DFT results

Calculations on an N atom (in C8H17CoN2; bonded to 2 C and Co; accepting an H bond from O; one of 2 alike) of the adsorbed product of the step O-H* + Co(iPr-amd)2 → O-Co(iPr-amd)* + HiPr-amd (iPr-amd = N,N'-diisopropylacetamidinato) on α-cristobalite SiO2(101) with 4.9 single silanols per nm² (coverage 0.61 per nm²) with HSE06 ΔSCF on r²SCAN+rVV10 geometries (remark: not checked against measurements; the product may have lower forms) yield a N 1s core-level shift with respect to N bound to 3 H atoms in gaseous NH$_{3}$ of -2.24 eV.

With PBEsol ΔSCF on r²SCAN+rVV10 geometries, we obtain for an N atom (in C12H29N3Ta; bonded to C and Ta, and to Zr of the surface) of reacted Ta(NtBu)(NEt2)3 (split into C12H29N3Ta (on O and Zr) and C4H10N (on Zr)) on clean monoclinic ZrO$_{2}$($\bar{1}$11) surface (areal coverage of 0.56 per square nanometer) (remark: not checked against measurements; other products may be lower) a core-level N 1s binding-energy shift (relative to N bonded to C and Ta in gaseous Ta(NtBu)(NEt2)3) of 0.58 eV.

Calculations on an N atom (bonded to 2 H and N, and to Hf of the surface; donating an H bond to O; one of 2 alike) of intact adsorbed N2H4 on clean monoclinic HfO$_{2}$(001) surface (areal coverage of 0.95 per square nanometer) with PBEsol ΔSCF on r²SCAN+rVV10 geometries (remark: not checked against measurements; the surface is metastable, as it has a lower form) yield a BE(N 1s) − BE(N 1s, N bonded to 2 H and N in N$_{2}$H$_{4}$ gas) of 0.96 eV.

With HSE06 ΔSCF on r²SCAN geometries, we obtain for Ge$_{Al}$–Zr$_{Al}$ in AlN (charge 0, atom: N with 3 Al at 1.80 to 2.00 Å and 1 Zr at 2.01 Å, 2.0 Å from the defect) (remark: such values missed their lab check) a N 1s XPS chemical shift relative to the defect-free host of -1.47 eV.

Calculations on an N atom (in C6H18N3Ti; bonded to 2 C and Ti; one of 2 alike) of the adsorbed product of the step O-H* + Ti(NMe2)4 → O-Ti(NMe2)3* + HNMe2 on OH-covered β-Ga$_{2}$O$_{3}$(010) (terminal hydroxyl density 5.8 nm⁻², bridging hydroxyl density 5.8 nm⁻²) (areal coverage of 0.73 per square nanometer) with r²SCAN ΔSCF on r²SCAN+rVV10 geometries (remark: not checked against measurements; the product may have lower forms) yield a N 1s core-electron binding energy shift ΔCEBE relative to N with 2 C and Ti as bonded neighbours in Ti(NMe2)4 vapour of -0.16 eV, an initial-state part of the N 1s shift (relative to N bonded to 2 C and Ti in gaseous Ti(NMe2)4) of 0.80 eV and a final-state (screening) part of the N 1s shift (relative to N bonded to 2 C and Ti in gaseous Ti(NMe2)4) of -0.96 eV.

Calculations on the point defect Ir$_{i}$ in GaN (charge +3, atom: N with 4 Ga at 2.00 to 2.07 Å and 1 Ir at 2.22 Å, 2.2 Å from the defect) with PBEsol ΔSCF on r²SCAN geometries (remark: such values missed their lab check) yield a N 1s XPS chemical shift relative to the defect-free host of 1.74 eV.

Calculations on an N atom (in C8H24N4Ta; bonded to 2 C and Ta; N-C 1.45 to 1.46 Å, N-Ta 2.00 Å; one of 2 alike) of the adsorbed product of the step Ta(NMe2)5 → Ta(NMe2)4* + NMe2* on pristine surface of amorphous InGaZnO$_{4}$ (areal coverage of 0.86 per square nanometer) with r²SCAN ΔSCF on r²SCAN+rVV10 geometries (remark: not checked against measurements; one small patch, and a learned potential made the glass; the product may have lower forms) yield a N 1s core-level shift vs. N bonded to 2 C and Ta in gas-phase Ta(NMe2)5, averaged over 5 such atoms of 1.06 eV, a ΔE$_{IS}$(N 1s) relative to N bonded to 2 C and Ta in gaseous Ta(NMe2)5, averaged over 5 such atoms of 1.96 eV and a final-state effect in the N 1s core-level binding energy shift with respect to N coordinated to 2 C and Ta in gas-phase PDMAT, averaged over 5 such atoms of -0.90 eV.

With PBEsol ΔSCF on r²SCAN+rVV10 geometries, we obtain for an N atom (in C12H33N4Zr; bonded to 2 C and Zr; one of 3 alike) of reacted Zr(NEtMe)4 (turned into C12H33N4Zr (with H from the slab, on O)) on β-Si$_{3}$N$_{4}$(0001) surface with 6.0 OH and 6.0 NH groups per nm² (areal coverage of 0.67 per square nanometer) (remark: not checked against measurements; the surface is metastable, as it has a lower form; other products may be lower) a N 1s core-level shift with respect to N bound to 2 C and Zr in gaseous Zr(NEtMe)4 of 0.04 eV.

With PBEsol ΔSCF on r²SCAN+rVV10 geometries, we obtain for an N atom (in C12H31MoN4; bonded to 2 C and Mo; accepting an H bond from O) of reacted Mo(NtBu)2(NMe2)2 (turned into C12H31MoN4 (with H from the slab, on O)) on amorphous Al2O3 with 7.2 OH per nm² (coverage 0.45 per nm²) (remark: not checked against measurements; one small patch, and a learned potential made the glass; the surface is metastable, as it has a lower form; other products may be lower) a N 1s XPS binding-energy shift relative to N bonded to 2 C and Mo in gaseous (tBuN)2(Me2N)2Mo of 0.29 eV.

Calculations on an N atom (bonded to 4 Ga at 1.93 to 1.97 Å; 3.2 Å from the defect's centre; 3.6 Å into the GaN from the interface at the N face (000-1) of GaN) at an N vacancy (charge +1; 3.6 Å into the GaN from the interface at the N face (000-1) of GaN) in a stack of coherently strained Al$_{0.25}$Ga$_{0.75}$N on GaN(0001) with PBEsol ΔSCF on HSE06 geometries (remark: atoms' shifts narrowly missed their lab check; one small model of the interface; the alloy is an ordered stand-in) yield a N 1s core-level shift relative to the same atom in the defect-free structure of 0.36 eV, a N 1s core-level shift in the initial-state approximation, with respect to the same atom in the absence of the defect of 0.45 eV and a screening part of the defect-induced N 1s core-level shift (same atom, with vs. without the defect) of -0.09 eV.